Task: estimate the PBEsol result for NaCl-type CdSe.
Answer: bulk modulus 72 GPa
Measurements on it find a bulk modulus of 74 GPa (6-coordinate, high-pressure phase).